Simulation summary

With r²SCAN ΔSCF on r²SCAN+rVV10 geometries, we obtain for a surface Zn atom (bonded to 3 O, and to Cl of the adsorbate; 1.7 Å below the adsorbate-free surface's top heavy atom) beside intact adsorbed HfCl4 on bare a-InGaZnO4 (surface coverage 0.86 nm⁻²) (remark: its lab check passed, but had no case like this; one small patch, and a learned potential made the glass) a Zn 2p3/2 core-level shift with respect to the substrate line of 0.59 eV, an initial-state component of the Zn 2p3/2 binding energy shift with respect to the substrate line of 0.60 eV and a screening component of the substrate-referenced zinc 2p3/2 binding-energy shift of -0.01 eV.
Calculations on the reactant complex of the gas-phase protolysis Cu(Me-amd) + HCl → CuCl + HMe-amd (singlet; HMe-amd: N,N'-dimethylacetamidine, Me-amd: N,N'-dimethylacetamidinate) with PBE0-D3(BJ)//ωB97X-D3(BJ) (remark: not checked against measurements) yield a relative enthalpy ΔH at 298 K (isolated reactants taken as zero) of -60.4 kJ/mol.
Calculations on Al-site P (PAl) in 2H-aluminium nitride (charge +2, atom: N with 1 P at 1.69 Å and 3 Al at 2.01 Å, 1.7 Å from the defect) with r2SCAN yield a ground-state partial charge on nitrogen from Bader analysis of -2.27 e and a shift in the QTAIM atomic charge of N from its value in the defect-free crystal of 0.13 e.
Calculations on Ag at the hcp Ru Σ7 (21-30)[0001] symmetric tilt GB (most favorable segregation site, 1 solute per 0.61 nm²) with r2SCAN yield a nearest Ru neighbour distance from the Ag solute of 2.72 Å, a QTAIM charge of the Ag solute of -0.02 e and an Ag solute Voronoi volume of 17.4 Å^3.
Calculations on the gas-phase reaction NbMeCl4 → NbCl4 + Me with PBE0-D3(BJ) yield a R(Nb-C_LG) in the reactant, LG = leaving group of 2.145 Å, a total Wiberg-Mayer bond index to the leaving ligand of 0.94, a k_rel (relaxed force constant) of the bond undergoing dissociation of 185 N/m, an atoms-in-molecules (AIM) charge on the leaving ligand in the reactant of -0.28 e and a bond snapping energy (electronic, unrelaxed fragments) of 274 kJ/mol.
With r²SCAN+rVV10, we obtain for a substrate-free brookite-type TiO2 film ((001) orientation, 6 cation layers) (HF adsorbed on both surfaces at 2 per 50 Å² each, indexed to lattice parameters 9.2, 5.4 and 5.1 Å) (remark: the same calculation in HSE06 missed its lab check; sensitive to the arrangement of H; the k-mesh can miss a band edge) an ionisation energy from the bulk band edge (mean of both faces) of 8.00 eV.
With r2SCAN, we obtain for an As interstitial defect (As_i) in C (carbon) (Fd-3m, No. 227) (in the lowest-energy configuration along its migration path) (remark: this method missed its lab check) a lowest principal value of the force dipole tensor at defect charge q = +1, Fermi level at the top of the valence band (positive when it dilates the crystal) of 42.0 eV, an intermediate principal value of the force dipole tensor (elastic dipole, positive for dilation of the crystal) in the +1 charge state, E_F at the valence band top of 47.7 eV and a most positive principal value of the elastic dipole tensor for charge state +1, Fermi level pinned at the VBM (positive for an expansive defect) of 92.7 eV.
Calculations on the aqueous cleavage of the Si-H bond of Si(SiH3)(PH2)(OH)-H (a cluster model of silicon with phosphorus) by HF2⁻ (3 additional explicit water molecules, 1 M etchant, associative mechanism) with r²SCAN-D4/SMD//B3LYP-D4 (remark: this method missed its lab check) yield a ΔG_RC relative to isolated reactants (T = 25 °C) of 14.8 kJ/mol, a G_rel of the 1st TS (forming Si–F bond, 25 °C, zero at separated reactants) of 49.7 kJ/mol, a ΔG_IM relative to the sum of the isolated reactants (adduct intermediate, T = 25 °C) of 33.8 kJ/mol, a Gibbs free energy ΔG at 25 °C of the second transition state, in which the Si–H bond breaks and hydrogen is transferred, referenced to infinitely separated reactants of 38.9 kJ/mol and a G_rel of the product complex (25 °C, reference: infinitely separated reactants) of -81.9 kJ/mol.
Calculations on the reaction MoCl5 → MoCl4* + Cl* (opening one of the surface's Si-Si bonds) on H/Si(100)-(2×1) at one H per dimer atom (A = 1.18 nm² per cell) with HSE06-D3(BJ)//r²SCAN+rVV10 (remark: not checked against measurements) yield a reaction energy from the separated reactants to the adsorbed products of -1.13 eV.
With DD-r²SCAN, we obtain for O-site As (AsO) in beta-gallia (C2/m, No. 12) (on O bonded to 3 Ga at 1.87 Å on average, magnetization 1 μB per cell at charge +2 and 0 μB per cell at charge +1, not the lowest-energy form at charge +2) (remark: one charge is never the lowest (negative U); such barriers missed their lab check, and real ones can be far lower) a Marcus barrier height for electron trapping at the defect with charge +2 of 1.25 eV.
With LAK + Boltzmann transport with a constant relaxation time, we obtain for Hf5ZnSb3 (hafnium zinc antimonide) (P6_3/mcm, No. 193) (at the r2SCAN equilibrium geometry) (remark: the same calculation in r2SCAN missed its lab check on Hall coefficients for a constant mean free path) a normal Hall coefficient at 295 K (low field along a, negative for n-type conduction) of 7.13 ×10⁻¹⁰ m³/C, a R_H (ordinary, B → 0, B ∥ c, T = 295 K, negative if electron-like) of -15.1 ×10⁻¹⁰ m³/C and a direction-averaged ordinary low-field Hall coefficient R_H at 295 K (negative for electrons) of -0.286 ×10⁻¹⁰ m³/C.
Calculations on a bilayer of α-In2Se3-type Ga2Se3 (fourfold side down) with its upper layer shifted 7/12 of the cell's long diagonal from AbBcA AcCbA stacking (sites lettered from the bottom, anions in capitals, AbBcA BaAcB is at 1/3) with r²SCAN+rVV10 (remark: not checked against measurements) yield an energy relative to AbBcA BaAcB stacking of 10.11 meV per unit cell, an interlayer distance between facing atomic planes of 3.331 Å and a Δφ (electrostatic potential in vacuum, above minus below) of -2508.9 mV.
With harmonic transition-state theory on r²SCAN+rVV10//rev-vdW-DF2, we obtain for the elementary step CN* → C* + N* on Al3Sc(111) (Al/Sc-terminated) (remark: the same calculation in rev-vdW-DF2 missed its lab check on barriers; the surface itself rearranges) a log10(k_1/s⁻¹), forward step, T = 200 °C of 4.6, a log10(k_1/s⁻¹), forward step, T = 300 °C of 6.1 and a log10(k_1/s⁻¹), forward step, T = 400 °C of 7.2.
With r²SCAN+rVV10, we obtain for an isolated Co adatom on Au(111) (remark: this method missed its lab check on barriers) an activation energy for adatom hopping along the easiest direction of 0.101 eV.
With HSE06 on r²SCAN geometries, we obtain for an In atom (bonded to 6 O at 2.17 to 2.30 Å) in a-InGaO (In:Ga = 1:1) (pristine, quenched model 2) (remark: such values missed their lab check, which had only other elements; a learned potential made the glass) a nuclear quadrupole interaction constant C_Q(¹¹⁵In) of 201 MHz.
Calculations on wurtzite-structure Al0.83Sc0.17N with 4.17% of its cation sites occupied by In (zero stress, one Al38Sc8In2N48 special quasirandom structure (SQS)) with r²SCAN+rVV10 (remark: this method missed its lab check) yield an optical dielectric constant normal to the c-axis of 4.69 and an ε∞ (E ∥ c) of 4.90.